Computed values

initially clean Pd(110) after adsorption of 9.3 Cl atoms per nm², 0.86 nm² surface cell by r2SCAN+rVV10 (remark: a rebuilt layer, which a real surface needn't reach; from a provisional projection; its electronic state is in doubt; r2SCAN+rVV10's magnetism here may be an artefact) -> ICOHP(Cl-Pd), mean for added Cl bonded to 2 Pd -2.09 eV, avg. Cl-Pd bond order from ICOBI, added Cl on 2 Pd 0.33